Computed values

At the PBEsol level, a (10-11) slab of CaMg6Zn6 (P6/mmm) (t_film = 12.6 Å) shows a work function of 3.84 eV.